1. amorphous phase of GeSe2, one He atom, at one cell's bottleneck, centred 2.21 Å from the nearest atom of the undisturbed glass, closest contact He to Se 2.81 Å, at the transition state: r2SCAN+rVV10 (remark: a learned potential made the glass) Bader charge on He -0.04 e, largest shift in position of a host atom 0.67 angstrom, energy cost of deforming the glass 0.12 eV
2. amorphous Ta3N5, one He atom, at one cell's lowest site, centred 2.82 Å from the nearest atom of the undisturbed glass, closest contact He to N 2.84 Å, at rest: r2SCAN+rVV10 (remark: a learned potential made the glass) Bader charge on He -0.02 e, largest shift in position of a host atom 0.02 angstrom, energy cost of deforming the glass 0.00 eV